{"formula": "the reaction Ta(CH3)3Cl2(g) → 3/5 TaC(s) + 3/20 C(s) + 2/5 TaCl5(g) + 9/4 CH4(g)", "xc": "optB88-vdW//rev-vdW-DF2", "remark": "this method missed its lab check, putting depositions too far uphill", "ΔE_rxn (electronic) [eV]": -2.39, "Gibbs free energy change at 200 °C for gaseous reactants and products each at 1 bar [eV]": -3.12, "Gibbs free energy change at 300 °C for gaseous reactants and products each at 1 bar [eV]": -3.26, "Gibbs free energy change at 400 °C for gaseous reactants and products each at 1 bar [eV]": -3.40}
{"formula": "the reaction CH3CCHCCH3* → CH3CCHCCH2* + H* on Al/Cu-terminated θ-CuAl2(101)", "xc": "r²SCAN+rVV10//rev-vdW-DF2", "remark": "not checked against measurements; the surface itself rearranges", "reaction energy relative to isolated adsorbed species, without coadsorbate interactions [eV]": -0.24}
{"formula": "rutile GeO2 (P42/mnm) with F on 3.12% of the O sites (2.2×10²¹ cm⁻³)", "case": "periodic array of neutral dopants, at the undoped r2SCAN lattice, no spin-orbit coupling", "xc": "LAK on r²SCAN geometries", "remark": "not checked against measurements", "M_rms·V_cell for dopant scattering of electrons (q = 0.90 Å⁻¹, states 1.89 eV from E_c) [eV Å³]": 35}
{"formula": "AbbA BcA SnSSe/GaSe bilayer, SnSSe on top with its Se plane facing GaSe, then Sn, then S", "case": "anion positions in capital letters, lowest plane first, strained to remove the lattice mismatch", "xc": "rev-vdW-DF2 with spin-orbit coupling", "remark": "not checked against measurements", "calculated VBM–CBM gap [eV]": 0.62}
{"formula": "non-crystalline In-Ga oxide of metal composition In:Ga = 2:1", "case": "Ga atom (neighbours O at 1.83, 1.84 and 1.88 Å; H at 1.60 Å; nearest metal Ga at 3.10 Å; 1.6 Å from the defect) at an O vacancy holding one H (charge 0; as H on metal; the missing O was bonded to 2 In and 2 Ga; nearest metals Ga at 1.9 Å, Ga at 2.1 Å, In at 2.2 Å, In at 2.6 Å and Ga at 3.4 Å)", "xc": "LAK on r²SCAN geometries", "remark": "a learned potential made the glass; the structure isn't a minimum in HSE06; it may ionize in a larger cell; this form is never the stable one in HSE06", "N_s↑ − N_s↓ in the atom's PAW sphere [electrons]": 0.019, "p-orbital spin population in the atom's PAW sphere [electrons]": 0.024, "local d spin magnetization in the PAW sphere [electrons]": 0.002}
{"formula": "monoclinic (P21/c) HfO2 with Al on 6.25% of the cation sites and Mo on 3.12% of the cation sites", "case": "stress-free, one quasi-random Hf29Al2MoO64 cell", "xc": "HSE06 hybrid DFT", "remark": "not checked against measurements", "calculated VBM–CBM gap (counting any defect levels) [eV]": 3.31}
{"formula": "Sn cluster of 5 atoms on β-Si3N4(10-10) carrying 4.5 NH2/nm² and 4.5 NH/nm²", "case": "lowest-energy geometry found, no chemical reaction with the support", "xc": "DFT (PBEsol)", "remark": "the same calculation in r2SCAN+rVV10 missed its lab check", "binding energy relative to separate adsorbed clusters of 3 and 2 atoms (positive if bound) [eV]": 3.12}
{"formula": "hydroxylated m-HfO2(-111) with 2.3 terminal and 2.3 bridging OH groups per nm²", "case": "band of the bend of OH bonded to two Hf (the 2nd highest in wavenumber of 3 such; one mode per cell) at the reacting site after the step O-H* + Si2Cl6 → O-Si(SiCl3)Cl2* + HCl (SiCl3 = trichlorosilyl), cell area 1.3 nm²", "xc": "rev-vdW-DF2", "remark": "not checked against measurements; the product may have lower forms", "integrated IR absorption intensity per cell, polarised along the surface normal [km/mol]": 0.4}
{"formula": "α-quartz silicon dioxide", "sg": "P3221, trigonal", "case": "Ga_{Si}-H_{i}, global-minimum configuration found for each charge state", "xc": "r2SCAN meta-GGA", "remark": "not checked against measurements", "Ω_rel at q = 0 [Å3]": 10.5, "biaxial strain coefficient of the formation energy, (001) plane, tensile strain positive, charge state q = 0 [meV/%]": -53, "dE_f/dε for uniaxial stress ∥ [100] (ε > 0 in tension, q = 0, min. over orientations) [meV/%]": -42, "strain derivative of the defect formation energy for uniaxial stress along [100] (tensile strain positive), charge state 0, maximum over defect orientations [meV/%]": 0}
{"formula": "missing oxygen atom in amorphous In-Ti oxide with an In-to-Ti atomic ratio of 5:1", "case": "averaged over 4 sites with 4 In neighbours around the O site, E_F at the CBM, relative to ½O2", "xc": "HSE06 hybrid DFT", "remark": "a learned potential made the glass; not checked against measurements; single trapped electrons weren't searched, and may be lower in hybrids; some of its traps are shallow in r2SCAN, and may ionise in a larger cell", "E_f (q = 0) [eV]": 3.10}
{"formula": "polar orthorhombic (Pca21) Hf0.5Zr0.5O2 with Eu on 12.5% of the cation sites and compensating vacancies on 3.12% of the O sites", "case": "stress-free, one quasi-random Hf14Zr14Eu4O62 cell, uniform polarization reversal with oxygen crossing the cation planes, through Pbcm", "xc": "r²SCAN+rVV10", "mean anion displacement relative to the cations [Å]": 0.769, "effective charge of an anion over its travel [e]": -2.01}
{"formula": "A-type lanthanum(III) oxide", "case": "Al_{La}-N_{O}, charge -1, on the O site with 4 La at 2.37 to 2.45 Å, atom: Al with 3 O at 1.82 to 1.85 Å, 1 N at 1.86 Å and 1 La at 3.20 Å, part of the defect", "xc": "PBEsol ΔSCF on r²SCAN geometries", "remark": "such values missed their lab check, which had only other elements", "Al 2p core-level shift with respect to Al_La in the 0 charge state [eV]": -0.50}